* 4H-silicon carbide, Sc_Si-Hᵢ pair, 4H polytype, 0 charge state, Si site with 4 C neighbors at 1.88–1.89 Å: DFT (r2SCAN) (remark: such values missed their lab check) initial-state C 1s binding-energy shift from the perfect crystal (mean over 2 atoms 3.1 Å from the defect's centre, the highest in value of 3 sorts there) 0.11 eV, initial-state C 1s binding-energy shift from the perfect crystal (one atom 3.2 Å from the defect's centre) 0.09 eV, initial-state C 1s binding-energy shift from the perfect crystal (one atom 3.3 Å from the defect's centre) 0.12 eV, initial-state Si 2p binding-energy shift from the perfect crystal (mean over 2 atoms 3.7 Å from the defect's centre) 0.15 eV, initial-state Si 2p binding-energy shift from the perfect crystal (one atom 3.8 Å from the defect's centre) 0.13 eV